{"formula": "alpha-quartz SiO2", "sg": "P3221", "case": "B on Si's site next to interstitial F, charge -1, C1 symmetry, local vibrational mode: the 2nd highest of 4", "xc": "HSE06 at r²SCAN's lattice", "remark": "its lab check passed, but had no case like this", "harmonic frequency [cm-1]": 1376}
{"formula": "Si(001)-(2×1) slab with the remaining surface sites passivated by hydrogen", "case": "band of the antisymmetric Ge-H stretch of GeH3 bonded to Ge (2 modes per cell) at the reacting site before the step GeH3* → GeH* + H2(g) (at the two atoms of one dimer (Ge-GeH3 and Ge-H)), 2.4 nm² cell", "xc": "r²SCAN+rVV10", "ω_harm (intensity-weighted mean) [cm-1]": 2147, "fundamental frequency in the Morse oscillator model [cm-1]": 2070, "harmonic wavenumber ν̃ of the deuterated analogue (D instead of H) [cm-1]": 1531}